Calculations on Nb4SiCN2 (I4/mmm) with PET-MAD-S 1.6 (machine-learned potential) (remark: doubtful: the cell and its end members may not have kept one structure) yield an energy of mixing ΔE_mix (reference states: Nb2CN and Nb2SiN, both in space group P4/mmm) of 54.71 meV per atom.